Q: What does rev-vdW-DF2 on r2SCAN+rVV10 geometries give for atomic helium (one atom) on a freestanding monolayer h-BN nanosheet with a single N-site vacancy (at the top of the barrier to passing through, sides of the relaxed defect inequivalent, one called upper)?
A: The net spin moment is 1 μB.

Task: estimate the r2SCAN+rVV10 result for a freestanding (001)-oriented HfO2 thin film 6 cation layers thick, cut from the ferroelectric orthorhombic Pca2_1 phase (bulk polarization along c, both surfaces with 3 H2O adsorbed apiece per 26 Å² cell, surface polarity assigned as cleaved) (remark: not checked against measurements; the film left that phase as it relaxed, and what it became depends on the search).
Answer: mean bond length in cation layer 1 (counted from the polarization's positive face) 2.119 Å, mean bond length in cation layer 2 (counted from the polarization's positive face) 2.111 Å, mean bond length in cation layer 3 (counted from the polarization's positive face) 2.111 Å, mean bond length in cation layer 4 (counted from the polarization's positive face) 2.110 Å, mean bond length in cation layer 5 (counted from the polarization's positive face) 2.112 Å and mean bond length in cation layer 6 (counted from the polarization's positive face) 2.119 Å

Task: estimate the ωB97M-V//ωB97X-D3(BJ) result for the breakup of the free negative ion WOS2⁻ into WOS⁻ and S fragments (remark: not checked against measurements).
Answer: dissociation energy at 0 K 5.98 eV

Task: estimate the transition-state theory on r2SCAN+rVV10 result for HfCl4 adsorbed on a full inhibitor layer of 3-hexyne (bound by hexyne → C6H9* + ½ H2; 2.7 per nm²), less one molecule per cell, on bare Cu(111) surface (1.48 nm² supercell) (remark: not checked against measurements; with estimated vibrations).
Answer: Arrhenius activation energy of molecular desorption (250 °C) 1.51 eV, log10 of the prefactor of molecular desorption in s⁻¹ (250 °C) 16.8, log10 of the rate constant of molecular desorption in s⁻¹ (150 °C) -1.2, log10 of the rate constant of molecular desorption in s⁻¹ (250 °C) 2.3 and log10 of the rate constant of molecular desorption in s⁻¹ (350 °C) 4.6

Task: estimate the r2SCAN on r2SCAN+rVV10 geometries result for an O atom (in C2HO3Ru; bonded to H and Ru; accepting an H bond from O) of the adsorbed product of the step O-Ru(C5H5)(CO)2* + H2O → O-Ru(OH)(CO)2* + CpH (earlier: RuCpEt(CO)2 binds at O-H and loses Et as C2H6) on α-cristobalite SiO2(101) with 4.9 single silanols per nm² (coverage 0.61 per nm²) (remark: the product may have lower forms).
Answer: Bader charge of O (ground state) -1.19 e, Bader charge of O (with the core hole, counting its charge) -0.77 e and adsorbate's gain of Bader electrons with the core hole (which overstates the charge transfer) 0.26

Q: What does rev-vdW-DF2 give for the reaction Mo(C6H6)2* → Mo(cyclo[CCHCHCHCHCH])(C6H6)* + H* on Mo(110) precovered with 11.4 O per nm² (surface cell area 1.75 nm²) (remark: this method puts whole depositions too far uphill; includes a transfer of charge that depends on the cell, and is probably overstated; the layer rearranges into a higher form than its reference, and a lower one may exist; the layer has a lower arrangement that the search missed)?
A: The reaction energy (each species adsorbed separately) is -1.43 eV.

Q: What does harmonic transition-state theory on rev-vdW-DF2 give for the reaction SiH3OC(CH3)(CHC(CH3)(O))* → acac* + SiH3* on Si-terminated NiSi2(111) (acac: acetylacetonate) (remark: this method missed its lab check on barriers; a lower, chelated state may have been missed)?
A: The log10 of the forward rate constant in s⁻¹ (200 °C) is 4.3, the log10 of the forward rate constant in s⁻¹ (300 °C) is 5.9 and the log10 of the forward rate constant in s⁻¹ (400 °C) is 7.1.

Q: What does DFT (r2SCAN) give for the Σ99 (771)[1-10] symmetric tilt grain boundary in diamond-cubic Si (remark: from thin grains and few k-points, so it can be tenths of an eV off; a lower structure may exist; may depend on the cell's size)?
A: The highest occupied level relative to the bulk valence band maximum is 0.02 eV and the lowest empty level relative to the bulk conduction band minimum is -0.10 eV.

Task: estimate the optB88-vdW//r2SCAN+rVV10 result for the reaction [C5H7O2]* + Mo(NtBu)2(NMe2)2 → NMe2* + [C5H7O2]Mo(NtBu)2(NMe2) (Mo(NtBu)2(NMe2)2 = bis(tert-butylimido)bis(dimethylamido)molybdenum) at a full inhibitor layer of acetylacetone (enol) (bound by Hacac + OH* → C5H7O2* + H2O; 3.6 per nm²) on amorphous Al2O3 film surface with an areal OH density of 7.2/nm² (1.11 nm² supercell) (remark: not checked against measurements; a lower path may exist; crowded by its periodic images; from a constrained structure, not a true saddle; one patch of a glass that a learned potential made; the slab has a lower form).
Answer: activation barrier (from the adsorbed state) 6.28 eV

Q: What does DFT (r2SCAN) give for an O atom (bonded to 1 Ga and 3 Zn; 2.75 Å from the defect) at an O vacancy holding one H (charge +1; as H on metal; the missing O was bonded to 1 In, 1 Ga and 1 Zn; nearest metals Ga at 1.7 Å, Zn at 2.0 Å, In at 2.3 Å, Ga at 2.8 Å and Ga at 3.3 Å) in amorphous InGaZnO4 of low density (5.53 g/cm³) (remark: such values missed their lab check; a learned potential made the glass; includes a lasting rearrangement of the glass)?
A: The quadrupole coupling C_Q of ¹⁷O is -2.48 MHz and the field-gradient asymmetry η is 0.47.

Q: What does hybrid DFT (HSE06) give for a regular C-C bond with added 2 H near the interface of SiO2 on the polar faces of 4H-SiC (model 4) (interface 1 (SiO2 on the silicon face, (0001), of 4H-SiC), 1.1 Å into the 4H-SiC) (remark: one site in one model; the defect moves or rebonds away from this site; not checked against measurements)?
A: The binding energy (positive if bound) relative to 2 free H atoms (charge +2 before and after) is 5.28 eV, the binding energy (positive if bound) relative to 2 free H atoms (charge +1 before and after) is 5.28 eV, the binding energy (positive if bound) relative to 2 free H atoms (charge 0 before and after) is 4.63 eV, the binding energy (positive if bound) relative to 2 free H atoms (Fermi level at the VBM of 4H-SiC) is 5.28 eV, the binding energy (positive if bound) relative to 2 free H atoms (Fermi level at mid-gap of 4H-SiC) is 4.63 eV and the binding energy (positive if bound) relative to 2 free H atoms (Fermi level at the CBM of 4H-SiC) is 4.63 eV.

Task: estimate the B2GP-PLYP-D3(BJ)//ωB97X-D3(BJ) result for the gas-phase dissociative electron attachment e⁻ + TeEtF → TeEt + F⁻ (remark: not checked against measurements).
Answer: thermochemical threshold energy at 0 K 0.16 eV

Q: What does r2SCAN+rVV10 give for the reaction Si-Si + H2O → Si-OH + H-Si of one molecule with one Si-Si bond in a-SiC:H (42 at.% H, Si40C44H60) (at a representative 2.31 Å Si–Si bond, attacked Si coordinated by 1 H, 2 C and 1 Si, leaving Si by 2 C and 2 Si at 103°, 113° and 114° to the bond) (remark: barely checked against measurements; the glass is a bond-switching model; other bonds change too; probably about 0.2 eV too low, to judge by coupled cluster on molecules)?
A: The transition-state energy (relative to the free gas and the empty glass) is 2.33 eV and the activation barrier (from the molecule's lowest state beside the bond) is 2.61 eV.

Task: estimate the rev-vdW-DF2 result for a 180°-twisted (antiparallel) SnSe2 bilayer whose stacking slides from AbC AcB to AbC BaC (biaxial strain of -4%, stacking sequence read from the bottom up, capital letters denote anions) (remark: not checked against measurements).
Answer: lattice constant (fixed at the lone layer's with this strain) 3.685 Å, change in the electrostatic potential step (vacuum above minus below) -39.1 mV, switchable 2D polarization (half the magnitude of the change in the vertical dipole per area) 0.173 pC/m, 2D elastic constant C11 of one layer 83.8 N/m and 2D elastic constant C12 of one layer 25.5 N/m

Q: What does PBEsol at r2SCAN's lattice give for C_Si–Mg_Si in beta-Si3N4 (charge 0, C1 symmetry, local vibrational mode: the 2nd highest of 4 found about its light atoms) (remark: further local modes may be missing)?
A: The harmonic wavenumber is 1218 cm-1.

Q: What does ωB97X-D3(BJ) give for gaseous SiFClI⁻ (singlet, anion of: chlorofluoroiodosilyl radical)?
A: The Si-F distance is 1.651 Å, the Si-Cl distance is 2.192 Å, the Si-I distance is 2.642 Å, the Cl-Si-F angle is 97 degrees, the Cl-Si-I angle is 97 degrees and the F-Si-I angle is 96 degrees.

Task: estimate the r2SCAN on r2SCAN+rVV10 geometries result for a C atom (in CH3; bonded to 3 H, and to 3 Co of the surface; one of 2 alike) of reacted AlMe3 (split into CH3Al (on Co) and 2 × CH3 (on Co)) on pristine Co(0001) (adsorbed at an areal density of 1.19/nm²) (remark: other products may be lower).
Answer: Bader charge of C (ground state) -0.44 e, Bader charge of C (with the core hole, counting its charge) -1.24 e, adsorbate's gain of Bader electrons with the core hole (which overstates the charge transfer) 0.66 and range of the initial-state C 1s shifts over the like atoms (highest less lowest) 0.06 eV

Q: What does ωB97X-D3(BJ) give for gaseous Sb(CF3)Cl2 (name: dichloro(trifluoromethyl)antimony)?
A: The Sb-C distance is 2.207 Å, the Sb-Cl distance (center to ligand) is 2.316 Å, the C-Sb-Cl angle is 93 degrees and the Cl-Sb-Cl angle is 98 degrees.

Task: estimate the B3LYP-D4/C-PCM with no outer waters result for aqueous-phase [MoCl2(OH)(H2O)3] (octahedral, S = 3/2).
Answer: shortest bond length from Mo to Cl 2.451 Å, longest bond length from Mo to Cl 2.458 Å, bond length from Mo to hydroxide 2.017 Å, shortest bond length from Mo to water 2.181 Å and longest bond length from Mo to water 2.245 Å

Q: What does r2SCAN+rVV10 give for a freestanding (011)-oriented Hf0.5Zr0.5O2 thin film 8 cation layers thick, cut from the ferroelectric orthorhombic Pca2_1 phase (polar axis along c, alternating Hf and Zr planes, 2 H2O adsorbed on each surface and 1 H⁺ transferred from the positive to the negative surface per 37 Å² cell) (remark: not checked against measurements; sensitive to the arrangement of H; the k-mesh can miss a band edge)?
A: The ionisation energy (polarization's positive face) is 7.16 eV, the ionisation energy (polarization's negative face) is 5.80 eV, the electron affinity (polarization's positive face) is 2.86 eV, the electron affinity (polarization's negative face) is 1.50 eV and the calculated band gap (counting any surface states) is 4.30 eV.

Task: estimate the RPBE//rev-vdW-DF2 result for the reaction MoO(NH)(OH)Cl2* → MoO(NH)Cl2* + OH* on Mo/N-terminated β-Mo2N(001).
Answer: activation barrier from the adsorbed reactant 0.53 eV

Q: What does r2SCAN-D4/SMD//B3LYP-D4 give for the aqueous cleavage of the B-O bond of BF2-OSi(OH)3 (a cluster model of borosilicate glass) by HF (3 further explicit waters, etchant at 1 mol/L, associative path) (remark: this method missed its lab check; rough, as its top isn't a saddle)?
A: The Gibbs energy barrier at 25 °C (largest rise from the reactants or any minimum reached first) is 89.2 kJ/mol and the log10 of the Eyring rate per bond in s⁻¹ (25 °C, 1 mol/L of etchant) is -2.8.

Task: estimate the r2SCAN with semicore states result for an In atom (bonded to 5 O at 2.06 to 2.23 Å) in In-Ga-Zn oxide (amorphous, 1:2:1 metal atomic ratio) (defect-free, melt-quenched sample 1) (remark: such values missed their lab check, which had only other elements; a learned potential made the glass).
Answer: quadrupole coupling C_Q of ¹¹⁵In -228 MHz

Q: What does HSE06 + Boltzmann transport with a constant mean free path give for LaNiC2 (space group Amm2) (r²SCAN geometry, a < b < c setting) (remark: the same calculation in r2SCAN missed its lab check; a component's sign depends on the scattering that is assumed; so anisotropic that a polycrystal's value can lie far from the mean)?
A: The ordinary weak-field Hall coefficient at 295 K (negative if electron-like) (field along a) is 5.38 ×10⁻¹⁰ m³/C, the ordinary weak-field Hall coefficient at 295 K (negative if electron-like) (field along b) is -1.68 ×10⁻¹⁰ m³/C, the ordinary weak-field Hall coefficient at 295 K (negative if electron-like) (field along c) is -0.499 ×10⁻¹⁰ m³/C and the ordinary weak-field Hall coefficient at 295 K (negative if electron-like) (averaged over directions) is 1.07 ×10⁻¹⁰ m³/C.

Q: What does r2SCAN + spin-orbit coupling + Boltzmann transport with a constant mean free path give for Y2ReC2 (space group Pnma) (structure optimized with r2SCAN, axes chosen so that c > a > b) (remark: the same calculation in r2SCAN missed its lab check; the mean Hall coefficient's sign depends on the scattering that is assumed)?
A: The ordinary weak-field Hall coefficient at 295 K (negative if electron-like) (field along a) is -4.79 ×10⁻¹⁰ m³/C, the ordinary weak-field Hall coefficient at 295 K (negative if electron-like) (field along b) is 15.7 ×10⁻¹⁰ m³/C, the ordinary weak-field Hall coefficient at 295 K (negative if electron-like) (field along c) is -8.43 ×10⁻¹⁰ m³/C and the ordinary weak-field Hall coefficient at 295 K (negative if electron-like) (averaged over directions) is 0.814 ×10⁻¹⁰ m³/C.

Task: estimate the DD-r2SCAN result for N on C's site next to a vacancy of C in 3C-SiC (space group F-43m) (in its lowest form at each charge) (remark: not checked against measurements).
Answer: transition level above valence band (+1/0) 1.99 eV, pressure coefficient of the transition level's height above the valence band (+1/0) 15 meV/GPa and pressure coefficient of the transition level's depth below the conduction band (+1/0) -17 meV/GPa

Task: estimate the ωB97M-V//r2SCAN+rVV10 result for the reaction Si2H5* → SiH* + SiH4(g) (elimination from an adsorbed fragment; the group's SiH3 leaves with one of its own H atoms) at two bonded surface atoms (Ge-Si2H5 and Ge-H) on otherwise H-terminated Si(110) (1.25 nm² surface cell) (remark: not checked against measurements; no saddle was found).
Answer: activation barrier 2.13 eV

Task: estimate the HISS + transition-state theory with r2SCAN prefactors result for amorphous gallium zinc oxide (Ga:Zn = 1:5 in atomic ratio) with interstitial hydrogen (remark: a learned potential made the glass; the activation energy is too high, to judge by measurements).
Answer: standard deviation over samples of the activation energy of the defect's diffusivity (charge +1, 100 to 400 °C) 0.17 eV

Task: estimate the r2SCAN+rVV10 with PBEsol's Born charges and ε∞ result for a perovskite cell of 8 SrTiO3 units with co-substitution of 6 Sr by La and 6 Ti by Al (one quasi-random cell, stress-free, space group Ama2, pseudocubic axes a ≤ b ≤ c, single domain at 0 K and fixed strain) (remark: this method missed its lab check; omits the quantum motion that keeps real SrTiO3 non-polar).
Answer: lowest principal static permittivity 28.2, middle principal static permittivity 28.7 and highest principal static permittivity 34.4

Q: What does ωB97M-V//r2SCAN+rVV10 give for the reaction Ga* + 3 F* + H2(g) → Ga vacancy + GaHF2(g) + HF(g) at a top Ga atom (originally bonded to 3 F and 2 O) on fluorinated beta-Ga2O3(010), 11.6 F/nm² (1.37 nm² surface cell) (remark: r2SCAN+rVV10 missed its lab check on which materials etch; the surface is metastable, as it has a lower form)?
A: The overall reaction energy per atom removed is 5.12 eV.

Task: estimate the rev-vdW-DF2 result for the dissociation step *C2H5 → *CH3 + *CH2 on the (111) facet of Al3Sc terminated by both Al and Sc (remark: this method missed its lab check).
Answer: activation barrier from the adsorbed reactant 1.80 eV

Q: What does HSE06 on r2SCAN geometries give for an O atom (bonded to 3 In and 1 Zn at 1.93 to 2.28 Å) (the lower in coupling of 2 such) in In-Ga-Zn oxide (amorphous, 5:1:3 metal atomic ratio) (defect-free, melt-quenched sample 1) (remark: such values missed their lab check; a learned potential made the glass)?
A: The quadrupole coupling C_Q of ¹⁷O is 1.33 MHz.